Simulation summary

Al-doped polar orthorhombic HfO$_{2}$ (Pca2₁) with Al on 6.25% of cation sites and charge-compensating vacancies on 1.56% of O sites ((111) layer under equibiaxial strain of -2%, one Hf$_{30}$Al$_{2}$O$_{63}$ special quasi-random cell, domain-wall-free switching with interchange of spacer and polar sublayers) was studied in DFT (PBEsol) (remark: the same calculation in r2SCAN+rVV10 missed its lab check; the polar phase is strongly distorted; the saddle didn't fully converge; real films switch at far lower fields), where its intrinsic coercive field from the maximum slope of the switching path, forward equals 4.9 MV/cm and its backward-switching intrinsic E$_{c}$, from the steepest gradient of the energy–polarization path equals 3.9 MV/cm.
Mg-doped polar orthorhombic ZrO$_{2}$ (Pca2₁) with Mg on 3.12% of cation sites and charge-compensating vacancies on 1.56% of O sites (+3% biaxially strained (001) film, disorder represented by a single Zr$_{31}$MgO$_{63}$ SQS, concerted polarization flip via Pbcm as the oxygens pass between cations from one side of their plane to the other) was studied in DFT (PBEsol) (remark: the same calculation in r2SCAN+rVV10 missed its lab check; real films switch at far lower fields), where its intrinsic coercive field from the maximum slope of the switching path, forward equals 13.9 MV/cm and its backward-switching intrinsic E$_{c}$, from the steepest gradient of the energy–polarization path equals 13.9 MV/cm.
Within DFT (PBEsol), Pca21-phase HfO$_{2}$ doped with 3.12% La and 3.12% Gd (cation-site basis) and containing 1.56% compensating O vacancies (O-site basis) (stress-free, single Hf$_{30}$LaGdO$_{63}$ special quasirandom structure, collective polarization reversal through the nonpolar tetragonal intermediate) (remark: the same calculation in r2SCAN+rVV10 missed its lab check; the tetragonal structure is distorted; real films switch at far lower fields) is found to have an intrinsic coercive field from the maximum slope of the switching path, forward of 16.4 MV/cm and a backward-switching intrinsic E$_{c}$, from the steepest gradient of the energy–polarization path of 12.1 MV/cm.
Within DFT (PBEsol), Pca2₁ Hf$_{0.5}$Zr$_{0.5}$O$_{2}$ with 18.8% Ti on the cation sites (zero external stress, one special quasi-random Hf$_{13}$Zr$_{13}$Ti$_{6}$O$_{64}$ cell, domain-wall-free switching with interchange of the spacer and polar layers) (remark: the same calculation in r2SCAN+rVV10 missed its lab check; real films switch at far lower fields) is found to have an intrinsic coercive field from the maximum slope of the switching path, forward of 7.3 MV/cm and a backward-switching intrinsic E$_{c}$, from the steepest gradient of the energy–polarization path of 10.9 MV/cm.
Within r2SCAN meta-GGA, wurtzite GaN with In on 50% of the cation sites (stress-free, one quasi-random Ga24In24N48 cell, uniform polarization reversal through the layered hexagonal structure) (remark: the same calculation in r2SCAN+rVV10 missed its lab check; real films switch at far lower fields) is found to have an intrinsic coercive field from the maximum slope of the switching path, forward of 33.4 MV/cm and a backward-switching intrinsic E$_{c}$, from the steepest gradient of the energy–polarization path of 33.3 MV/cm.
Pca2₁ Hf$_{0.5}$Zr$_{0.5}$O$_{2}$ with 18.8% Ce on the cation sites (unstressed, one Hf$_{13}$Zr$_{13}$Ce$_{6}$O$_{64}$ SQS, uniform polarization inversion, SA-type oxygen displacement across the cation planes, Pbcm structure on the path) was studied in r2SCAN+rVV10 (remark: this method missed its lab check; real films switch at far lower fields), where its intrinsic coercive field from the maximum slope of the switching path, forward equals 13.2 MV/cm and its backward-switching intrinsic E$_{c}$, from the steepest gradient of the energy–polarization path equals 13.0 MV/cm.
Pca2₁ HfO$_{2}$ with 6.25% Ce on the cation sites ((001) layer under equibiaxial strain of -2%, one Hf$_{30}$Ce$_{2}$O$_{64}$ special quasi-random cell, domain-wall-free switching with interchange of spacer and polar sublayers) was studied in r2SCAN meta-GGA (remark: the same calculation in r2SCAN+rVV10 missed its lab check; real films switch at far lower fields), where its intrinsic coercive field from the maximum slope of the switching path, forward equals 17.7 MV/cm and its backward-switching intrinsic E$_{c}$, from the steepest gradient of the energy–polarization path equals 17.8 MV/cm.
Within DFT-LDA, Lu-doped polar orthorhombic HfO$_{2}$ (Pca2₁) with Lu on 6.25% of cation sites and charge-compensating vacancies on 1.56% of O sites (zero external stress, one special quasi-random Hf$_{30}$Lu$_{2}$O$_{63}$ cell, domain-wall-free switching with interchange of the spacer and polar layers) (remark: the same calculation in r2SCAN+rVV10 missed its lab check; another path to the same state is lower; real films switch at far lower fields) is found to have an intrinsic coercive field from the maximum slope of the switching path, forward of 21.9 MV/cm and a backward-switching intrinsic E$_{c}$, from the steepest gradient of the energy–polarization path of 18.2 MV/cm.
Within DFT (PBEsol), Pca21-phase HfO$_{2}$ doped with 6.25% Y and 6.25% Sc (cation-site basis) and containing 3.12% compensating O vacancies (O-site basis) (unstressed, one Hf$_{28}$Y$_{2}$Sc$_{2}$O$_{62}$ SQS, uniform polarization inversion, SA-type oxygen displacement across the cation planes, Pbcm structure on the path) (remark: the same calculation in r2SCAN+rVV10 missed its lab check; real films switch at far lower fields) is found to have an intrinsic coercive field from the maximum slope of the switching path, forward of 20.0 MV/cm and a backward-switching intrinsic E$_{c}$, from the steepest gradient of the energy–polarization path of 21.4 MV/cm.
wurtzite Al0.75Sc0.25N with Y on 8.33% of the cation sites ((0001) film at 0% biaxial strain, one quasi-random Al32Sc12Y4N48 cell, uniform polarization reversal through the layered hexagonal structure) was studied in r2SCAN meta-GGA (remark: the same calculation in r2SCAN+rVV10 missed its lab check; real films switch at far lower fields), where its intrinsic coercive field from the maximum slope of the switching path, forward equals 25.8 MV/cm and its backward-switching intrinsic E$_{c}$, from the steepest gradient of the energy–polarization path equals 24.4 MV/cm.
Mn-doped polar orthorhombic Hf$_{0.5}$Zr$_{0.5}$O$_{2}$ (Pca2₁) with Mn on 6.25% of cation sites and charge-compensating vacancies on 3.12% of O sites (unstressed, one Hf$_{15}$Zr$_{15}$Mn$_{2}$O$_{62}$ SQS, uniform polarization inversion, SA-type oxygen displacement across the cation planes, Pbcm structure on the path) was studied in r2SCAN+rVV10 (remark: this method missed its lab check; real films switch at far lower fields), where its intrinsic coercive field from the maximum slope of the switching path, forward equals 16.0 MV/cm and its backward-switching intrinsic E$_{c}$, from the steepest gradient of the energy–polarization path equals 16.1 MV/cm.
Within DFT (PBEsol), Ni-doped polar orthorhombic HfO$_{2}$ (Pca2₁) with Ni on 6.25% of cation sites and charge-compensating vacancies on 3.12% of O sites (stress-free, single Hf$_{30}$Ni$_{2}$O$_{62}$ special quasirandom structure, collective polarization reversal through the nonpolar tetragonal intermediate) (remark: the same calculation in r2SCAN+rVV10 missed its lab check; the tetragonal structure is distorted; real films switch at far lower fields) is found to have an intrinsic coercive field from the maximum slope of the switching path, forward of 24.9 MV/cm and a backward-switching intrinsic E$_{c}$, from the steepest gradient of the energy–polarization path of 15.3 MV/cm.
Pca21-phase ZrO$_{2}$ doped with 6.25% Gd and 3.12% Ge (cation-site basis) and containing 1.56% compensating O vacancies (O-site basis) (zero external stress, one special quasi-random Zr$_{29}$Gd$_{2}$GeO$_{63}$ cell, domain-wall-free switching with interchange of the spacer and polar layers) was studied in DFT-LDA (remark: the same calculation in r2SCAN+rVV10 missed its lab check; real films switch at far lower fields), where its intrinsic coercive field from the maximum slope of the switching path, forward equals 12.3 MV/cm and its backward-switching intrinsic E$_{c}$, from the steepest gradient of the energy–polarization path equals 9.0 MV/cm.
Within DFT-LDA, Ca-Zr co-doped wurtzite AlN with 12.5% Ca and 12.5% Zr on the cation sites (stress-free, single Al$_{36}$Ca$_{6}$Zr$_{6}$N$_{48}$ special quasirandom structure, collective polarization reversal through the hexagonal-BN-like intermediate) (remark: the same calculation in r2SCAN+rVV10 missed its lab check; real films switch at far lower fields) is found to have an intrinsic coercive field from the maximum slope of the switching path, forward of 17.1 MV/cm and a backward-switching intrinsic E$_{c}$, from the steepest gradient of the energy–polarization path of 15.7 MV/cm.
Pca2₁ Hf$_{0.5}$Zr$_{0.5}$O$_{2}$ with 18.8% Sn on the cation sites (unstressed, one Hf$_{13}$Zr$_{13}$Sn$_{6}$O$_{64}$ SQS, uniform polarization inversion, SA-type oxygen displacement across the cation planes, Pbcm structure on the path) was studied in r2SCAN+rVV10 (remark: this method missed its lab check; real films switch at far lower fields), where its intrinsic coercive field from the maximum slope of the switching path, forward equals 14.6 MV/cm and its backward-switching intrinsic E$_{c}$, from the steepest gradient of the energy–polarization path equals 14.6 MV/cm.
Pca2₁ ZrO$_{2}$ with 6.25% Ce on the cation sites (zero external stress, one special quasi-random Zr$_{30}$Ce$_{2}$O$_{64}$ cell, domain-wall-free switching with interchange of the spacer and polar layers) was studied in r2SCAN+rVV10 (remark: this method missed its lab check; real films switch at far lower fields), where its intrinsic coercive field from the maximum slope of the switching path, forward equals 8.6 MV/cm and its backward-switching intrinsic E$_{c}$, from the steepest gradient of the energy–polarization path equals 8.5 MV/cm.